DFT results

| compound | case | theory | remark | E_def(surface) [eV] | ΔE_def of the adsorbate [eV] | interaction energy of adsorbate and substrate frozen in their adsorbed geometries [eV] | non-local van der Waals contribution to the adsorption energy [eV] |
|---|---|---|---|---|---|---|---|
| SiMe3(NMe2) adsorbed on Ge(111), with one H on each top Ge atom | adsorbed as the whole molecule, 0.80 per square nanometre | r²SCAN+rVV10 | - | 0.01 | 0.01 | -0.43 | -0.32 |
| W(CO)6 adsorbed on fluorinated bixbyite In2O3(111), with 3.4 bridging F per nm² | coverage 0.56 per nm², intact | r²SCAN+rVV10 | - | 0.03 | 0.05 | -0.80 | -0.46 |
| SiH3(NMe2) adsorbed on bare diamond(100), with symmetric dimers (2×1) | adsorbed as the whole molecule, 0.99 per square nanometre | r²SCAN+rVV10 | a lower magnetic state wasn't used; at best metastable, as a reacted form is lower in r2SCAN+rVV10 | 0.01 | 0.04 | -0.61 | -0.40 |
| Mo(C6H6)2 on Ru(0001) precovered with 0.25 ML O in hcp sites, (2×2) cell | adsorbed as the whole molecule, 0.99 per square nanometre | r²SCAN+rVV10 | partly dissociated, with a bond stretched by over 18%; at best metastable, as a reacted form is lower in r2SCAN+rVV10; a bond of the surface opens | 1.43 | 6.70 | -10.08 | -1.09 |